Calculated properties

## tetragonal CaMgSi₂As₄ (space group I4̄)
GW (G0W0 from r2SCAN) results
theoretical band gap: 1.62 eV

## K2COS2·2H2O (space group P1)
DD-r2SCANH results
theoretical band gap: 5.74 eV

## tetragonal TlCaAgTe₂ (space group I4̄m2)
HSE06 results
theoretical band gap: 1.87 eV

## SrBi2 (space group P21/m)
HSE06 results
theoretical band gap: 0.00 eV

## tetragonal K₂NaSb (space group P4/nmm)
r2SCAN+rVV10 results
theoretical band gap: 1.33 eV

## orthorhombic CdBrF (space group Pnma)
HSEsol results
theoretical band gap: 3.72 eV

## orthorhombic KNaPtS₂ (space group Cmc2₁), start: r²SCAN
GW (G0W0 from r2SCAN) results
theoretical band gap: 2.87 eV

## monoclinic Bi₂ScGaO₆ (space group Pm)
HSE06 results
theoretical band gap: 3.44 eV

## orthorhombic Pt₃As₂P₄ (space group Pbca)
HSE06 results
theoretical band gap: 1.22 eV

## orthorhombic MnZn₂As₂ (space group Pmmn)
HSE06 results
theoretical band gap: 1.01 eV

## Rb2Ge2O3 (space group I213)
HSE06 results
theoretical band gap: 2.51 eV

## orthorhombic VO₂ (space group Pmn2₁)
PBE+U results
theoretical band gap: 0.71 eV
observed: VO2 (monoclinic, P21/c): band gap 0.7 eV (low-temperature semiconducting phase)